First-principles data

formula, space group, system, theory, remark, result, experiment
LiScAu6, Fm-3m, -, r2SCAN, -, crystallographic density D_x 14.77 g/cm3; formation energy with respect to competing phases 98 meV per atom; crystal binding energy relative to isolated atoms 3.67 eV atom⁻¹; electronic density of states at the Fermi level N(E_F) 0.38 per eV per atom, -
CoAuO2, "R-3m, #166", "temperature: 300, mass of: Au, mass: 107.9", "Boltzmann equation in r2SCAN+U, with Au's mass set to 107.9", -, "relative coherence contribution to the lattice thermal conductivity at 300 K (BTE, r2SCAN+U, mass of one element modified) 0.09 %; proportion of heat-carrying phonon scattering caused by 4-phonon interactions at 300 K (Peierls-Boltzmann equation, r2SCAN with a Hubbard U correction, one element assigned a different mass) 9.2 %; mean free path Λ_50 at which the normalised cumulative κ_lat reaches 0.5 (r²SCAN+U BTE, one element's mass modified, T = 300 K) 93.6 nm; a-axis lattice thermal conductivity at 300 K (BTE, r2SCAN+U, atomic mass of one element modified) 88.75 W/m·K; lattice thermal conductivity along the b axis at 300 K (BTE, r2SCAN+U) with the atomic mass of one element modified 88.75 W/m·K; κ_L along c at 300 K (r2SCAN+U BTE, modified mass for one element) 59.17 W/m·K", -
MnFe3(PO4)4, "Pc, #7", -, r2SCAN+U, -, B_0 58 GPa, -
Sr3(BO3)P, P63/mmc, (0001) surface, r2SCAN, may be polar, surface formation energy 1.09 J m-2, -
thallium(III) chloride, "Fddd, #70", -, r2SCAN, -, E_form -0.88 eV atom⁻¹, TlCl3 (CrCl3 type): formation enthalpy = -315 kJ/mol
Sc7O2N5, "C2/m, #12", "wavelength: 633, thickness: 10", "PBEsol, from the optical spectrum", -, Drude plasma frequency 4.79 eV, -
AlWO4, "C2/m, #12", (31-1) facet, r2SCAN, -, surface formation energy 1.48 J m-2, -
Zr5ReOs4, "C2/m, #12", -, r2SCAN, -, room-temperature resistivity 3.1 μΩ-cm, -
Ti2TlC, P63/mmc, spin-orbit: if heavy, "the bands' velocities (r2SCAN, with PBEsol's spin-orbit correction)", -, intraband plasma energy at the r2SCAN level 3.46 eV, -
FeCo3AlSi, "P3m1, #156", -, r2SCAN, -, crystallographic density D_x 7.22 g/cm3; formation energy with respect to competing phases 11 meV per atom; crystal binding energy relative to isolated atoms 4.97 eV atom⁻¹; electronic density of states at the Fermi level N(E_F) 0.20 per eV per atom, -
AgTe, Fm-3m, -, r2SCAN+rVV10, -, E_form -0.02 eV atom⁻¹, -
Ga2OCl4, "P-1, #2", (011) facet, r2SCAN+rVV10, -, surface formation energy 0.16 J m-2, -
YSi3O, P-3m1, -, HSE06, -, computed band-gap energy 1.14 eV, -
PbIn4Te3, "I4/mcm, #140", -, r2SCAN+rVV10, -, B_0 33 GPa, -
CuMoO2, "R-3m, #166", temperature: 300, Boltzmann equation in r2SCAN+U, -, "average frequency-normalised phonon broadening at 300 K from r2SCAN+U Boltzmann transport calculations 0.73 %; relative contribution of phonon coherences to the lattice thermal conductivity at 300 K (BTE, r2SCAN+U) 0.36 %", -
Mg6BeB2, "P31m, #157", -, PBEsol, -, modulus of rigidity 37 GPa; modulus of elasticity in tension 90 GPa, -
SrOs3RhB4, "P2, #3", -, r2SCAN, -, E_form -0.36 eV atom⁻¹, -
Mg4BeSi10O25, P2/c, -, r2SCAN, -, E_form -2.99 eV atom⁻¹, -
Mg5Al6O14, "P2/m, #10", -, r2SCAN, -, crystallographic density D_x 3.61 g/cm3; formation energy with respect to competing phases 85 meV per atom; crystal binding energy relative to isolated atoms 5.92 eV atom⁻¹, -
K2Ba2Bi2WTeO12, "P2/m, #10", -, r2SCAN, -, crystallographic density D_x 6.95 g/cm3; crystal binding energy relative to isolated atoms 4.79 eV atom⁻¹, -
ZnNiO3, R-3, "temperature: 600, bands: hse06, carriers: electrons, doping: 21", phonons at Γ and the response to a field (r2SCAN+U), -, ε_s (AMSET input) 15.8; effective polar optical phonon energy ħω_po 44 meV, -
gallium phosphide, "Pnnm, #58", -, r2SCAN, -, magnetic moment 0.00 μB per atom, -
Ba2MgTaO6, "Fm-3m, #225", -, r2SCAN+rVV10, -, E_form -3.09 eV atom⁻¹, -
trifluoramine oxide, "Pnma, #62", (111) facet, r2SCAN+rVV10, perhaps lowered by a distortion, surface formation energy 0.04 J m-2, -